Al3PtZr2 (space group #194) by r2SCAN → ⟨μ_spin(Zr)⟩ including induced moments 0.49 μB
Np2TlRb3S6 (space group #12) by r2SCAN+rVV10 → maximum spin moment within an atomic sphere 2.87 μB
BaAgAuSnSe4 (space group C2) by r2SCAN + SOC → VB spin splitting 0.00 meV, linear-in-k valence-band spin-splitting parameter 0.15 eV Å, conduction band spin-splitting energy 0.00 meV, conduction-band spin-splitting coefficient α 0.17 eV Å
Y3PtCu3 (space group Imm2) by r2SCAN → λ_dip (reflectance) 490 nm, reflectivity at the dip 42 %
C7H11NOS (space group #2) by r2SCAN+rVV10 → closest H–N contact distance 1.03 Å, closest C–H contact distance 1.09 Å, closest C–O contact distance 1.24 Å, closest C–S contact distance 1.82 Å
Rb2ZnP2Se6 (space group P-1) by r2SCAN+rVV10 → mean atoms-in-molecules (AIM) basin volume for Rb 29.0 Å3, mean atoms-in-molecules (AIM) basin volume for Zn 14.2 Å3, mean atoms-in-molecules (AIM) basin volume for P 14.7 Å3, mean atoms-in-molecules (AIM) basin volume for Se 35.3 Å3
PtNaCsBr6 (space group #149) by r2SCAN+rVV10 shifted to the HSE06 gap → index of refraction at 589 nm for light polarized perpendicular to the c-axis 2.02, nc(589 nm) 2.01
Zn3Hf2 (space group #63) by r2SCAN → electronic DOS at the Fermi energy 0.63 per eV per atom
CoRuSb4 (space group P2/m) by r2SCAN → magnetic moment per atom 0.00 Bohr magnetons per atom
Nb6TiHf (space group #65) by r2SCAN → closest Ti–Nb contact distance 2.82 Å, shortest Nb–Nb distance 2.85 Å, closest Hf–Nb contact distance 2.89 Å
ThSO7Te (space group #14) by r2SCAN+rVV10 → Vzz(S) 2.86 ×10²¹ V/m², asymmetry parameter η of the S EFG tensor 0.76, S NQCC (absolute value) 4.80 MHz, S NQR frequency ν_NQR (highest line) 2.62 MHz
MgSc3O (space group #221) by r2SCAN → elastic stiffness constant C11 161 GPa, elastic stiffness constant C12 54.9 GPa, elastic stiffness constant C44 79.7 GPa